First-principles data

Within harmonic transition-state theory on RPBE//rev-vdW-DF2, the reaction NbH3Cp2* → NbH2Cp2* + H* on Si-terminated NbSi2(10-12) precovered with 4.9 I per nm² (2.05 nm² cell) (remark: the surface itself rearranges; any barrier to entering the layer is left out; may be too fast, as any rise to the separated fragments isn't counted) is found to have a log₁₀ of the reaction probability per gas-surface collision at 300 °C, without blocking by the layer of -17.0.

An O atom (bonded to 1 In and 2 Ga; 2.74 Å from the defect) at an O vacancy with one H 2.2 Å away (charge -1; as H on metal; the missing O was bonded to 2 In and 2 Ga; the metals nearest to the vacant site are In at 1.5 Å, Zn at 1.7 Å, In at 2.3 Å, Ga at 2.8 Å and Ga at 3.7 Å) in a-In–Ga–Zn–O with cation ratio In:Ga:Zn = 4:2:3 was studied in r2SCAN (remark: not checked against measurements; a learned potential made the glass; metals trap two of the electrons, and in HSE06 such forms are almost never as stable as charge +1; without the cell's charged background, about 0.2 eV higher per unit of positive charge; with the core hole its sign may differ), where its initial-state O 1s core-level binding energy shift relative to the O average in the defect-free film equals 0.45 eV and its initial-state ΔBE(O 1s) vs. the same atom without the defect equals -0.04 eV.

An O atom (bonded to 3 Ga; 3.46 Å from the defect) at interstitial H (charge +1; as a hydroxyl; nearest metals Ga at 2.4 Å, Ga at 2.5 Å, Ga at 2.5 Å, Zn at 3.0 Å and Ga at 3.1 Å) in gallium zinc oxide (amorphous, 5 Ga per 1 Zn) was studied in LAK on r2SCAN geometries (remark: such values missed their lab check; a learned potential made the glass), where its ¹⁷O quadrupolar coupling constant C_Q equals 6.05 MHz.

Within HSE06 on r2SCAN geometries, an O atom (bonded to 1 In and 3 Zn; 3.21 Å from the defect) at interstitial H (charge +1; as a hydroxyl; nearest metals Zn at 2.4 Å, Zn at 2.6 Å, Zn at 2.6 Å, Zn at 2.8 Å and Zn at 2.9 Å) in indium zinc oxide (amorphous, 1 In per 5 Zn) (remark: such values missed their lab check; a learned potential made the glass; includes a lasting rearrangement of the glass) is found to have a ¹⁷O quadrupolar coupling constant C_Q of -2.19 MHz.

Within rev-vdW-DF2, the reaction Ru(tmm)* → Ru* + tmm* on Al/Ru-terminated RuAl(110) (tmm: trimethylenemethane) (remark: this method missed its lab check) is found to have an activation energy (E_a) relative to the adsorbed reactant state of 0.86 eV.

A F–Sr defect pair (F_O–Sr_La) in hexagonal lanthanum oxide (P-3m1) (charge +1, spin 1/2, on the O site with 6 La at a mean 2.73 Å, about C1 symmetry, nucleus: O with 4 La at 2.36 to 2.52 Å, 2.98 Å from the atom with the most spin) was studied in r2SCAN on HSE06 geometries (remark: a lower, rearranged state exists), where its ¹⁷O C_Q equals -1.91 MHz and its site spin magnetisation (Voronoi-cell integration) equals 0.079 electrons.

the Σ11 (113)[1-10] symmetric tilt grain boundary in L1₂ Al3Sc with Ru at the Al site (0.9 solute atoms per nm²) was studied in PBEsol (remark: not checked against measurements; the solute's site lies off the boundary plane), where its minimum E_seg with respect to an equivalent bulk Al3Sc site (negative if bound) equals 0.15 eV.

An ordered monolayer of the sulfonic acid C10H5F17O3S (R-SO3H → RSO3* + H*, R = 1H,1H,2H,2H-perfluorodecyl, H* on a surface anion) on bare AlN(10-10) (3.24 molecules per nm², 1 per cell) was studied in rev-vdW-DF2 (remark: not checked against measurements), where its reaction energy per molecule relative to the uncoated surface and gas-phase molecules (negative = favorable) equals -5.60 eV and its areal reaction energy ΔE/A (uncoated surface and gas as reference, ΔE < 0 favorable) equals -18.1 eV/nm².

Au incorporated on the Ga sublattice in monoclinic gallium oxide (on the Ga site with 6 O neighbours at a mean 2.00 Å, net spin 1 μB at charge -1 and 0 μB at charge -2) was studied in r2SCAN (remark: it has rearranged away from the named sites; one vibration describes it poorly; from an extrapolated curve; such values missed their lab check), where its Huang–Rhys factor for lattice relaxation after the charge-state change -1 → -2, evaluated in charge state -2 equals 110.

Within r2SCAN molecular dynamics, one impact of a neutral 15 eV Ar atom on bare W(110) plus 14.2 O/nm² (incident along the normal, on a line that passes 1.43 Å from O 1.2 Å above the top and 1.75 Å from O 1.2 Å above the top, slab at 0 K, at the moment of the greatest force on the projectile) (remark: one trajectory, not a mean) is found to have a projectile force F_proj of 17.1 eV/Å, a distance r from the incident particle to the nearest W atom of 1.99 Å, an instantaneous penetration depth of the projectile from the topmost host atom (negative above it) of -1.62 Å and a kinetic energy E_kin of the bombarding particle of 0.17 eV.

Within r2SCAN+rVV10, single-layer α-In2Se3-structured GaInSe3 with atomic planes Se/Ga/Se/In/Se from the bottom up (the polar form is the one with its fourfold metal below, uniform polarization reversal at fixed lattice) (remark: not checked against measurements) is found to have a barrier for switching out of the polar form of 470.47 meV per 5-atom cell and an E_b (reversed → polar) of 9.61 meV per 5-atom cell.

Within LAK ΔSCF on r2SCAN geometries, a Si atom (bonded to 2 O at 1.66 to 1.76 Å, 1 N at 1.93 Å and 1 Ti at 2.56 Å; 2.9 Å from the defect's centre; 2.0 Å into the amorphous SiO2 from the electrode's outer plane) at H on O's site (2.0 Å into the amorphous SiO2 from the electrode's outer plane) in a stack of TiN(001)/amorphous SiO2/TiN(001) with an excess of 1.7 O atoms nm⁻² (remark: atoms' shifts narrowly missed their lab check; one small model of the interface; the shift's zero is unsure by a few tenths of an eV; the frozen core made Si's shifts 12% too large in test molecules) is found to have a Si 2p core-level shift relative to the mean binding energy 3 to 5.5 Å from the metal in defect-free amorphous SiO2 of -2.22 eV.

An O atom (neighbours Ga at 1.90 Å (which has 3 O), In at 2.15 Å (6 O), In at 2.20 Å (5 O); 3.25 Å from the defect) at an O vacancy (charge 0; the missing O was bonded to 2 Ga and 1 Zn; nearest metals Ga at 1.6 Å, Ga at 1.7 Å, Zn at 2.7 Å, Ga at 3.4 Å and Zn at 3.5 Å) in a-In–Ga–Zn–O with cation ratio In:Ga:Zn = 2:3:1 was studied in HSE06 on r2SCAN geometries (remark: such values missed their lab check; a learned potential made the glass), where its ¹⁷O quadrupolar coupling constant C_Q equals 5.13 MHz and its quadrupole asymmetry parameter η equals 0.40.

A freestanding 5.08-nm-thick (100)-oriented thin film of titanium nitride (Fm-3m) (24 atomic layers) was studied in PBEsol on rescaled r2SCAN geometries, where its N(E_F) equals 0.397 states/(eV atom).

Within a collision-limit estimate on r2SCAN-D4//PBE0-D3(BJ), the gas-phase reaction Ti(iPr)(OMe)3 → Ti(OMe)3 + iPr (remark: not checked against measurements) is found to have a log10 of an upper bound on the high-pressure rate constant in s⁻¹ at 200 °C of -2.5, a log10 of an upper bound on the high-pressure rate constant in s⁻¹ at 300 °C of 1.5 and a log10 of an upper bound on the high-pressure rate constant in s⁻¹ at 400 °C of 4.3.

Within PBEsol + transition-state theory with r2SCAN vibrations, the Si adatom on the Mo/Si-terminated (103) surface of C11b MoSi2 (ideal cut) (remark: the same calculation in r2SCAN missed its lab check on pure metals' adatoms; this ideal face wouldn't be stable in equilibrium) is found to have a lg D_defect (D in cm²/s, 300 °C, ⊥ [010]) of -9.7.

A freestanding 1.75-nm-thick (100)-oriented thin film of cobalt monosilicide (P213) (32 atomic layers, both faces Co/Si-terminated and cut 0.87 Å above the next Co/Si layer, with 5.2 F atoms/nm² adsorbed in an ordered layer on the top face) was studied in PBEsol on rescaled r2SCAN geometries (remark: not checked against measurements), where its fluorine adsorption energy ΔE_ads per adatom (referenced to ½ F2, negative if favorable, without zero-point correction) equals -3.76 eV.

Within r2SCAN ΔSCF, Na incorporated on the In sublattice in indium phosphide (charge -2, atom: In with 4 P at 2.50 to 2.58 Å, 4.2 Å from the defect) (remark: such values missed their lab check, which had only other elements; one k-point can split like atoms by about 0.3 eV) is found to have an In 3d core-electron binding energy shift (ΔCEBE) relative to the pristine lattice of -0.58 eV, an initial-state contribution to the In 3d core-level shift relative to the perfect crystal of -0.58 eV and a ΔE_B(In 3d) due to final-state effects (vs. the pristine host) of 0.00 eV.

The reaction La(N2H4)* + 3 Cl* → La vacancy + LaCl3(N2H4)(g) at a top La atom (originally bonded to 8 Cl) on LaCl3(10-10) surface (1.96 nm² cell) was studied in RPBE//r2SCAN+rVV10 (remark: not checked against measurements), where its energy change on desorption of the etch product equals 1.94 eV.

Within r2SCAN+rVV10 on rescaled r2SCAN geometries, diffusion of interstitial P in zirconium disilicide (Cmcm) (at rest P takes a site of Si and pushes that atom out) (remark: not checked against measurements; a lower path may have been missed) is found to have a [100] migration barrier ΔE_mig without zero-point vibrational energy (ZPVE) of 1.09 eV and a diffusion barrier along [100] with r2SCAN zero-point correction of 1.07 eV.

Within rev-vdW-DF2//r2SCAN+rVV10, the etch step COF2(g) → COF (on 1 N) + F (on 1 Si) (COF2 breaking its C-F bond) on bare β-Si3N4(10-10) (1.32 nm² cell) (remark: not checked against measurements) is found to have a reactant adsorption energy (negative if bound) of -0.85 eV and a product energy minus the sum of the isolated reactant energies of -1.93 eV.

Interstitial He in Ni2Al3 (P-3m1) (most stable site, He next to 8 Al and 6 Ni) was studied in r2SCAN, where its shortest He-Al interatomic distance equals 2.47 Å, its shortest He-Ni interatomic distance equals 2.89 Å and its distance between the He atom and the closest Al site of the perfect lattice equals 2.42 Å.

Within rev-vdW-DF2, an ordered monolayer of the carboxylic acid C12H22O2 (R-COOH → RCOO* + ½ H2, R = undec-10-enyl) on clean Co(0001) (5.44 molecules per nm², 2 per cell) (remark: not checked against measurements) is found to have a reaction energy per molecule relative to the uncoated surface and gas-phase molecules (negative = favorable) of -1.80 eV, an areal reaction energy ΔE/A (uncoated surface and gas as reference, ΔE < 0 favorable) of -9.8 eV/nm² and a φ (uncoated substrate) of 5.23 eV.

Within HSE06, Si on B's site next to interstitial H in BN (F-43m) (charge +1, spin 1/2, about C3v symmetry, nucleus: N with 4 B at 1.53 to 1.57 Å, 3.13 Å from the atom with the most spin, mean of 3 alike) (remark: this charge is never the stable one) is found to have a smallest-magnitude principal value of the ¹⁴N hyperfine tensor of 5.27 MHz, a ¹⁴N principal hyperfine coupling constant (middle by magnitude) of 5.28 MHz, a ¹⁴N hyperfine A-tensor eigenvalue with the largest absolute value of 7.10 MHz and a core contribution to A_iso(¹⁴N) of -0.39 MHz.

A C atom (bonded to 2 H and C, and to Si of the surface) of intact adsorbed C2H4 on bare Si0.5Ge0.5(100), with buckled dimers (p(2×2)) (coverage 0.82 per nm²) was studied in PBEsol ΔSCF on r2SCAN+rVV10 geometries (remark: not checked against measurements; one random arrangement of the alloy), where its C 1s binding energy minus that of C bonded to 2 H and C in gaseous C2H4 equals -2.13 eV.

A N–vacancy defect pair (N_O–V_In) in IGZO (P2/m) (Ga and Zn ordered in rows, charge -1, spin 1/2, on the In site with 6 O at a mean 2.19 Å and the O site with 1 Ga and 3 In at a mean 2.15 Å, about C1 symmetry, nucleus: Zn with 4 O at 1.93 to 2.10 Å, 2.92 Å from the atom with the most spin) was studied in PBEsol on HSE06 geometries (remark: this charge is never the stable one; the isotropic part lacks core polarization), where its ⁶⁷Zn isotropic hyperfine interaction A_iso equals -1.35 MHz and its ⁶⁷Zn anisotropic hyperfine constant b (A∥ = a + 2b) equals 0.46 MHz.

Within PBEsol on r2SCAN geometries, Mn on Zn's site at the inversion domain boundary of the type IDB* on (10-10) in ZnO (P63mc) (charge 0) (remark: not checked against measurements) is found to have an E_seg at the site nearest the fault plane, negative for binding of -0.015 eV.

The bound F–vacancy pair, with the vacancy on the Si site, in vanadium disilicide (P6222) (F next to 2 V and 4 Si) was studied in r2SCAN, where its shortest F-V interatomic distance equals 2.08 Å, its shortest F-Si interatomic distance equals 2.50 Å and its distance from F to the nearest ideal Si lattice site (vacant) equals 0.54 Å.

A freestanding 1.24-nm-thick (111)-oriented thin film of titanium disilicide (Fddd) (with a the shortest axis and c the longest, 20 atomic layers, both faces Si-terminated and cut 0.28 Å above the next Si layer, with 4.4 O atoms/nm² adsorbed in an ordered layer on the top face, 300 K, current along [1-10], by projection on atomic spheres) was studied in r2SCAN (remark: partly reconstructed from the ideal cut), where its fraction of the ballistic conductance carried by layer 18 from the top (Si) equals 2.8 %, its fraction of the ballistic conductance carried by layer 19 from the top (Si) equals 3.4 % and its fraction of the ballistic conductance carried by layer 20 from the top (Si) equals 2.5 %.

Within r2SCAN+rVV10, the etch step PF3(g) → F (on 2 Mo) + PF2 (near the surface, with no covalent bond to it) (PF3 breaking its P-F bond) on monolayer MoS2 with top-side S vacancies at one per 16 top S sites (1.40 nm² cell) is found to have a dipole change Δμ per cell along the outward surface normal (TS minus starting surface) of 0.22 e Å and an outward dipole moment of the cell with the products adsorbed, relative to the unreacted surface of 0.05 e Å.

the wet-etch step in which aqueous OH⁻ cleaves SiH2(OH)-H at the Si-H bond (3 further explicit waters, etchant at 1 mol/L, associative path) was studied in ωB97M-V/SMD//B3LYP-D4 (remark: this method missed its lab check), where its ΔE‡_elec(gas) contribution to ΔG‡ (25 °C) equals 79.9 kJ mol⁻¹, its continuum solvation contribution to ΔG‡ at 25 °C equals -22.2 kJ mol⁻¹, its contribution of the zero-point energy change to the free energy of activation at 25 °C equals -6.9 kJ mol⁻¹, its finite-temperature enthalpy correction to the Gibbs free energy barrier (without ZPVE) at 25 °C equals -3.9 kJ mol⁻¹ and its entropic component of the activation free energy (−TΔS, 25 °C) equals 9.3 kJ mol⁻¹.

A Ga atom (neighbours O at 1.84, 1.85 and 1.88 Å; H at 1.54 Å; nearest metal Zn at 3.11 Å; 1.54 Å from the defect) at interstitial H (charge -1; as H on metal; nearest metals Ga at 1.5 Å, Ga at 2.6 Å, Ga at 2.8 Å, Ga at 3.1 Å and Zn at 3.1 Å) in gallium zinc oxide (amorphous, 2 Ga per 1 Zn) was studied in LAK on r2SCAN geometries (remark: such values missed their lab check; a learned potential made the glass; usually not the lowest form at this charge; includes a lasting rearrangement of the glass), where its ⁷¹Ga quadrupole coupling constant (C_Q) equals -22.1 MHz and its quadrupole asymmetry parameter η equals 0.20.